First-principles data

Crystal & Space group & Theory & Result \\
\hline
Ge2 Mg1 Pt1 & #63 & r2SCAN & interband contribution to ε$_{2}$ at 0.5 eV 36; interband contribution to ε$_{2}$ at 0.75 eV 48; interband contribution to ε$_{2}$ at 1 eV 38; interband contribution to ε$_{2}$ at 1.25 eV 34; interband contribution to ε$_{2}$ at 1.5 eV 30; interband contribution to ε$_{2}$ at 2 eV 21 \\
Ag2 Au7 Pd2 & #71 & r2SCAN & interband contribution to ε$_{2}$ at 3 eV 9.3; interband contribution to ε$_{2}$ at 5 eV 4.9 \\
Al1 C2 P1 Ta4 & #187 & r2SCAN & interband contribution to ε$_{2}$ at 3 eV 18; interband contribution to ε$_{2}$ at 5 eV 11 \\
ordered Ba$_{0.2}$Ca$_{0.8}$Ag & #123 & r2SCAN & interband contribution to ε$_{2}$ at 0.5 eV 53; interband contribution to ε$_{2}$ at 0.75 eV 16; interband contribution to ε$_{2}$ at 1 eV 7.9; interband contribution to ε$_{2}$ at 1.25 eV 5.5; interband contribution to ε$_{2}$ at 1.5 eV 6.9; interband contribution to ε$_{2}$ at 2 eV 10 \\
Ir3 Mg6 Zn1 & #12 & r2SCAN & interband contribution to ε$_{2}$ at 3 eV 12; interband contribution to ε$_{2}$ at 5 eV 7.1 \\
Pd9 Te2 Zr1 & #123 & r2SCAN & interband contribution to ε$_{2}$ at 3 eV 13; interband contribution to ε$_{2}$ at 5 eV 8.3 \\
La1 N1 Sn1 Y2 & #123 & r2SCAN & interband contribution to ε$_{2}$ at 3 eV 13; interband contribution to ε$_{2}$ at 5 eV 8.0 \\
CaNi2Al & P63/mmc & r2SCAN & interband contribution to ε$_{2}$ at 3 eV 8.5; interband contribution to ε$_{2}$ at 5 eV 2.9 \\
Bi2 Mg1 Y1 & #129 & r2SCAN+rVV10 & interband contribution to ε$_{2}$ at 0.5 eV 29; interband contribution to ε$_{2}$ at 0.75 eV 27; interband contribution to ε$_{2}$ at 1 eV 23; interband contribution to ε$_{2}$ at 1.25 eV 14; interband contribution to ε$_{2}$ at 1.5 eV 14; interband contribution to ε$_{2}$ at 2 eV 20 \\
Ba1 Cu1 N1 & #15 & r2SCAN & interband contribution to ε$_{2}$ at 3 eV 5.4; interband contribution to ε$_{2}$ at 5 eV 5.2 \\
Mn1 Ni2 & #141 & r2SCAN & interband contribution to ε$_{2}$ at 3 eV 17; interband contribution to ε$_{2}$ at 5 eV 7.3 \\
Rh3 Si1 Zn2 & #65 & r2SCAN & interband contribution to ε$_{2}$ at 3 eV 13; interband contribution to ε$_{2}$ at 5 eV 5.1 \\
B4 Rh5 & #194 & r2SCAN & interband contribution to ε$_{2}$ at 0.5 eV 26; interband contribution to ε$_{2}$ at 0.75 eV 15; interband contribution to ε$_{2}$ at 1 eV 19; interband contribution to ε$_{2}$ at 1.25 eV 24; interband contribution to ε$_{2}$ at 1.5 eV 24; interband contribution to ε$_{2}$ at 2 eV 15 \\
P1 Ru1 Zn1 & #62 & r2SCAN & interband contribution to ε$_{2}$ at 3 eV 16; interband contribution to ε$_{2}$ at 5 eV 11 \\
C3 Hf8 N2 & #12 & r2SCAN & interband contribution to ε$_{2}$ at 3 eV 11; interband contribution to ε$_{2}$ at 5 eV 6.6 \\
Pt4 Ru5 & #139 & r2SCAN & interband contribution to ε$_{2}$ at 0.5 eV 302; interband contribution to ε$_{2}$ at 0.75 eV 145; interband contribution to ε$_{2}$ at 1 eV 108; interband contribution to ε$_{2}$ at 1.25 eV 78; interband contribution to ε$_{2}$ at 1.5 eV 60; interband contribution to ε$_{2}$ at 2 eV 36 \\